We ran PBE0-D3(BJ)/SMD//B3LYP-D4 on the reaction of F⁻ with the Ge(GeH₃)₃–H cluster model of Ge that breaks the Ge–H bond in water (microsolvated by 3 additional H2O, c(etchant) = 1 mol/L, direct path without an adduct) (remark: this method missed its lab check) and found that its free energy of the pre-reaction complex with respect to the isolated reactants at 25 °C is 32.3 kJ/mol, its Gibbs free energy of activation for Ge–F bond formation, Ge–H bond cleavage and H transfer at 25 °C relative to the separated reactants is 169.3 kJ/mol and its ΔG_PC relative to isolated reactants (T = 25 °C) is 82.3 kJ/mol.
When acidic Al–As hydrolysis (cluster: AlCl₂(H₂O)-AsH₂, model for: AlAs, etchant: aq. H₃O⁺) (3 extra explicit H2O, [etchant] = 1 M, hydrolysis pathway) is calculated with r2SCAN-D4/SMD//B3LYP-D4 (remark: this method missed its lab check; includes the metal's uptake of water; the metal may hold too few waters), the free energy of the pre-reaction complex with respect to the isolated reactants at 25 °C is 16.5 kJ/mol, the Gibbs free energy of the first transition state (H transfer) relative to the separated reactants at 25 °C is 26.6 kJ/mol, the free-energy change at 25 °C from the separated reactants to the intermediate with the bond unbroken and no new group besides water on the metal is -55.0 kJ/mol and the ΔG_PC relative to isolated reactants (T = 25 °C) is -74.8 kJ/mol.
When the aqueous cleavage of the Ge-S bond of Ge(OH)3-SGeH3 (a cluster model of sulfur-passivated germanium) by HF2⁻ (explicit solvation by 3 further H2O, 1 mol dm⁻³ etchant, by an associative mechanism) is calculated with LC-ωPBE-D3(BJ)/SMD//B3LYP-D4 (remark: this method missed its lab check), the free energy of the pre-reaction complex with respect to the isolated reactants at 25 °C is 11.6 kJ/mol, the first transition-state free energy referenced to the reactants at infinite separation (germanium–fluorine bond formation, 25 °C) is 42.9 kJ/mol, the Gibbs free energy of the intermediate (adduct) relative to the separated reactants at 25 °C is 26.5 kJ/mol, the free energy of the second transition state (Ge–S bond breaking) relative to the isolated reactants at 25 °C is 69.9 kJ/mol and the ΔG_PC relative to isolated reactants (T = 25 °C) is 15.7 kJ/mol.
We ran LC-ωPBE-D3(BJ)/SMD//B3LYP-D4 on the aqueous cleavage of the Si-O bond of SiF-O at a corner of the cage Si4O6, whose other corners bear H (a cluster model of SiO2) by HF2⁻ (explicit solvation by 3 further H2O, 1 mol dm⁻³ etchant, by an associative mechanism) (remark: this method missed its lab check) and found that its free energy of the pre-reaction complex with respect to the isolated reactants at 25 °C is 35.3 kJ/mol, its first transition-state free energy referenced to the reactants at infinite separation (silicon–fluorine bond formation, 25 °C) is 39.0 kJ/mol, its G_rel of the 1st intermediate (adduct, T = 25 °C, referenced to separated reactants) is -4.6 kJ/mol, its ΔG‡ of TS2 (Si–F bond making with H transfer, 25 °C) measured from the separated reactants is 5.0 kJ/mol, its G(INT2, adduct) − G(separated reactants) at 25 °C is -24.8 kJ/mol and its ΔG_PC relative to isolated reactants (T = 25 °C) is -79.5 kJ/mol.